First-principles data

Q: What does r²SCAN+U give for Ni11V2O16 (Cm)?
A: The K0 is 186 GPa.

Q: What does r2SCAN give for indium(I) bromide (Cmcm)?
A: The K0 is 16 GPa.

Q: What does PBEsol give for ThFe4Sb12 (Im-3)?
A: The K0 is 103 GPa.

Q: What does r2SCAN give for Ti3InC2 (P63/mmc)?
A: The K0 is 161 GPa.

Task: estimate the r²SCAN+D4 result for antimony(III) oxyfluoride (P2_1/c).
Answer: K0 29 GPa

Task: estimate the r2SCAN result for Nd4Zn12PbSnGe4 (Pmm2).
Answer: K0 79 GPa

Task: estimate the r²SCAN+U result for CsRbTi4V6O24 (R-3).
Answer: K0 51 GPa

Q: What does r²SCAN+rVV10 give for BaSbSe2F (Pmn2_1)?
A: The K0 is 34 GPa.

Q: What does r²SCAN+rVV10 give for NaGeNbO5 (P21/c)?
A: The K0 is 84 GPa.

Task: estimate the r2SCAN result for CeTiN2 (Pmmn).
Answer: K0 163 GPa

Task: estimate the r2SCAN result for Ca2Pb3Si3O11 (P-6).
Answer: K0 48 GPa

Q: What does r2SCAN give for YScTe2 (R-3m)?
A: The K0 is 66 GPa.

Q: What does r2SCAN give for Cu26OTe20 (Pm)?
A: The K0 is 48 GPa.

Task: estimate the r2SCAN result for lithium ferrite (P4_332).
Answer: K0 171 GPa

Task: estimate the r2SCAN result for La2Pt2O7 (Fd-3m).
Answer: K0 192 GPa

Task: estimate the r2SCAN result for Be5O2N2 (P6_3/mmc).
Answer: K0 221 GPa

Q: What does r2SCAN give for Y2Pt6Ge (C2/m)?
A: The K0 is 173 GPa.

Q: What does r²SCAN+rVV10 give for K2LiSbSe2S2 (Fmm2)?
A: The K0 is 23 GPa.

Task: estimate the r²SCAN+rVV10 result for AuScO2 (R-3m).
Answer: K0 155 GPa

Q: What does r²SCAN+rVV10 give for molybdenum sulfide selenide (P-3m1)?
A: The K0 is 54 GPa.

Task: estimate the r2SCAN result for GdMnNi3Cu (R3m).
Answer: K0 136 GPa

Task: estimate the r²SCAN+rVV10 result for PbBi3Sb6 (R3m).
Answer: K0 36 GPa

Task: estimate the r²SCAN+rVV10 result for InF2 (Fm-3m).
Answer: K0 99 GPa

Task: estimate the r2SCAN result for Ti3Ta5 (P-4m2).
Answer: K0 168 GPa